First-principles data

Task: estimate the r2SCAN+U result for orthorhombic PtZnCuO4 (space group Imma).
Answer: average atomic basin volume of copper from Bader analysis 9.1 Å^3, average atomic basin volume of zinc from Bader analysis 10.9 Å^3, average atomic basin volume of platinum from Bader analysis 12.2 Å^3 and average atomic basin volume of oxygen from Bader analysis 11.4 Å^3